DFT results

Within HSE06+D3(BJ), TaBrCl (P3m1) is found to have an elastic stiffness constant C44 of 6.56 GPa.
Within PET-OMAD-S (machine-learned potential), Ca2AuSn (P4/mmm) is found to have an elastic stiffness constant C44 of 33.77 GPa, a ν (Hill average) of 0.290, a longitudinal sound velocity vl (polycrystalline) of 3.409 km s⁻¹, a polycrystalline shear wave velocity of 1.855 km s⁻¹ and a Debye temperature from elastic constants of 211.2 K.
Hf4C2AsTe (P-6m2) was studied in SevenNet-l3i5 (machine-learned potential), where its elastic stiffness constant C44 equals 66.16 GPa, its ν (Hill average) equals 0.329, its longitudinal sound velocity vl (polycrystalline) equals 4.664 km s⁻¹, its polycrystalline shear wave velocity equals 2.353 km s⁻¹ and its Debye temperature from elastic constants equals 306.4 K.
Within MACE-MPA-0 (machine-learned potential), Tl2BaAs2 (R-3m) is found to have an elastic stiffness constant C44 of 11.23 GPa, a ν (Hill average) of 0.296, a longitudinal sound velocity vl (polycrystalline) of 2.561 km s⁻¹, a polycrystalline shear wave velocity of 1.379 km s⁻¹ and a Debye temperature from elastic constants of 143.2 K.
Within SevenNet-0 (machine-learned potential), BiLaSrS (R3m) is found to have an elastic stiffness constant C44 of 24.48 GPa, a ν (Hill average) of 0.348, a longitudinal sound velocity vl (polycrystalline) of 3.337 km s⁻¹, a polycrystalline shear wave velocity of 1.613 km s⁻¹ and a Debye temperature from elastic constants of 168.8 K.
PbCdNa2 (F-43m) was studied in DFT-PBEsol, where its elastic stiffness constant C44 equals 22.79 GPa, its ν (Hill average) equals 0.287, its longitudinal sound velocity vl (polycrystalline) equals 2.757 km s⁻¹, its polycrystalline shear wave velocity equals 1.508 km s⁻¹ and its Debye temperature from elastic constants equals 171.6 K.
In3BAsSb3 (R3m) was studied in MACE-MPA-0 (machine-learned potential), where its elastic stiffness constant C44 equals 15.55 GPa, its ν (Hill average) equals 0.343, its empirically estimated Vickers hardness equals 2.582 GPa, its longitudinal sound velocity vl (polycrystalline) equals 3.613 km s⁻¹, its polycrystalline shear wave velocity equals 1.765 km s⁻¹ and its Debye temperature from elastic constants equals 189.8 K.
LiPdSr2N (P4/mmm) was studied in PET-MAD-S 1.6 (machine-learned potential), where its elastic stiffness constant C44 equals 24.08 GPa, its ν (Hill average) equals 0.228, its longitudinal sound velocity vl (polycrystalline) equals 4.431 km s⁻¹, its polycrystalline shear wave velocity equals 2.630 km s⁻¹ and its Debye temperature from elastic constants equals 312.2 K.
KBrCl2 (R-3m) was studied in PET-MAD-S 1.6 (machine-learned potential), where its elastic stiffness constant C44 equals 6.93 GPa, its ν (Hill average) equals 0.386, its longitudinal sound velocity vl (polycrystalline) equals 2.669 km s⁻¹, its polycrystalline shear wave velocity equals 1.149 km s⁻¹ and its Debye temperature from elastic constants equals 125.9 K.
Within PET-OMat-S (machine-learned potential), Nb3Hf4 (I4/mmm) is found to have an elastic stiffness constant C44 of 42.05 GPa, a ν (Hill average) of 0.368, a longitudinal sound velocity vl (polycrystalline) of 3.726 km s⁻¹, a polycrystalline shear wave velocity of 1.701 km s⁻¹ and a Debye temperature from elastic constants of 208.6 K.
Within PET-MAD-S 1.6 (machine-learned potential), AuAgCu2 (I4/mmm) is found to have an elastic stiffness constant C44 of 61.67 GPa, a ν (Hill average) of 0.364, a longitudinal sound velocity vl (polycrystalline) of 3.741 km s⁻¹, a polycrystalline shear wave velocity of 1.728 km s⁻¹ and a Debye temperature from elastic constants of 237.7 K.
Within PET-OMAD-S (machine-learned potential), AlPdBaSi2 (I4mm) is found to have an elastic stiffness constant C44 of 48.23 GPa, a ν (Hill average) of 0.284, a longitudinal sound velocity vl (polycrystalline) of 4.870 km s⁻¹, a polycrystalline shear wave velocity of 2.674 km s⁻¹ and a Debye temperature from elastic constants of 325.8 K.